ordered Mg₀.₅Zn₀.₅O in Cm, uniaxial strain ∥ [100]: +1.5%, transverse dimensions constant by GGA-PBE -> m_e* 0.26 mₑ
MgY₂Te₄ in P6̄m2, (0001) in-plane biaxial strain of -1% by revPBE -> m_e* 1.03 mₑ
GeBi₂Sb₂Te₇ in P3m1, +1.5% equibiaxial strain in (0001), other strain components zero by DFT-LDA (remark: doubtful: the gap is so narrow that the bands may be inverted) -> m_e* 0.11 mₑ
ordered CuIn₀.₅Ga₀.₅O₂ in P2/m, [100] axis strained uniaxially by -1% by r2SCAN meta-GGA -> m_e* 0.50 mₑ
Ga₅AlP₆ in P3m1, [11̄00] axis strained uniaxially by +0.5% by GLLB-SC (remark: doubtful) -> m_e* 0.19 mₑ
ordered Mg₀.₅Cd₀.₅S in R3̄m, uniaxial strain ∥ [112̄0]: -2.4%, transverse dimensions constant by GLLB-SC (remark: doubtful) -> m_e* 0.33 mₑ
La2SSe2 in P-6m2 by GGA-PBE -> m_e* 0.92 mₑ
CrMoO6 in P21/m by rev-vdW-DF2 -> m_e* 1.62 mₑ
ordered HfSnS₃.₅Te₀.₅ in Cm by LAK -> m_e* 0.27 mₑ
TiSi₄C₅ in R3m by r2SCAN meta-GGA -> m_e* 1.01 mₑ
CaMg₃O₈ in R3̄ by DFT-LDA -> m_e* 1.58 mₑ
ordered Sn₀.₂Si₀.₈C in P3m1 by GFN1-xTB (tight binding) -> m_e* 0.66 mₑ
CsBiNb2O7 in P4/mmm by GGA-PBE -> m_e* 0.55 mₑ
Tl₂InI₃ in Cmmm, at a pressure of 1.5 GPa by GGA-PBEsol -> m_e* 0.25 mₑ
LiBrF₆ in R3̄ by vdW-DF-C09 (remark: doubtful: it relaxed to a cell whose proportions differ from the given one's by over 8%) -> m_e* 4.75 mₑ
ordered Sn₀.₅Si₀.₅O₂ in Cmmm, (001) in-plane biaxial strain of -2% by PBEsol+D3(BJ) -> m_e* 0.28 mₑ
ordered Sn₀.₁₂₅Si₀.₈₇₅C in Pm, (001) in-plane biaxial strain of -1.5% by GGA-PBE -> m_e* 0.35 mₑ
Ga₂BAl₃N₆ in P31m, (0001) in-plane biaxial strain of +2% by DFT-LDA -> m_e* 0.29 mₑ
NaAgIn2S4 in C2/m by PW91 -> m_e* 0.16 mₑ
La₃Si₂N₃O₄ in I4̄m2 by r2SCAN meta-GGA -> m_e* 0.51 mₑ
Al₂YSc₃O₉ in P3m1 by r2SCAN meta-GGA -> m_e* 1.24 mₑ
kesterite Ag₂ZnSiSe₄ by GGA-PBEsol -> m_e* 0.08 mₑ
karrooite (MgTi₂O₅), (100) in-plane biaxial strain of +2% by GFN1-xTB (tight binding) (remark: doubtful) -> m_e* 2.27 mₑ
CsRbPdIBr₅ in Imm2 by DFT-LDA (remark: doubtful: the gap is so narrow that the bands may be inverted) -> m_e* 0.44 mₑ
ordered CuIn₀.₇₅Ga₀.₂₅O₂ in P2/m by r²SCAN+D3(BJ) -> m_e* 0.48 mₑ
Al4N3F3 in C2, +1% biaxial strain in the (001) plane by r2SCAN meta-GGA -> m_e* 0.37 mₑ
Y2ScGaN4 in R3m by r2SCAN meta-GGA -> m_e* 0.33 mₑ
ScLuO₃ in P3m1 by r2SCAN meta-GGA -> m_e* 0.99 mₑ
CsRbSiBrI₅ in Imm2 by GLLB-SC -> m_e* 0.36 mₑ
ordered InSe₀.₅S₀.₅ in P3m1, at a pressure of 4.5 GPa by PBE+D3(BJ) -> m_e* 0.10 mₑ
ordered Hf₀.₂₅Zr₀.₇₅O₂ in Pm, (001) in-plane biaxial strain of +2.4% by GGA-PBEsol (remark: doubtful) -> m_e* 2.24 mₑ
In2TeSe, sheet, +2% biaxial strain in its plane by SCAN -> m_e* 0.44 mₑ